Computed values

crystal, symmetry, case, functional, remark, average electron effective mass [m0], observed
Pb2BiTaO6, Amm2, -, LDA, -, 0.54, -
LaHfNO2, Pmma, -, revTPSS, -, 0.49, -
Pb2ZrHfO6, Pmm2, -, r2SCAN, -, 0.33, -
Ca2SO, P4/mmm, -, PBE, -, 0.43, -
MgZnHf2O6, R3, -, PBE, -, 0.44, -
GeZn2O3, Cm, -, PBEsol, -, 0.46, -
Sn3SiC4, P-43m, -0.5% biaxial strain in the (001) plane, MS2, -, 0.44, -
AlB5P6, Cm, -, PBE, doubtful: the gap is so narrow that the bands may be inverted, 0.34, -
Mg6ZnSe7, R-3m, -, WC, -, 0.31, -
Ga2AlAs3, Imm2, -, PBEsol, -, 0.05, -
defect chalcopyrite CdIn2Te4, -, +1.6% [001] uniaxial strain, PBEsol, -, 0.08, "unstrained CdIn2Te4 (I-4): electron mass 0.15 m_e (approximate, nearly independent of composition across the CdIn2Se4-CdIn2Te4 alloys, thermoelectric power)"
YScInAlO6, R3, -, PBE, -, 0.46, -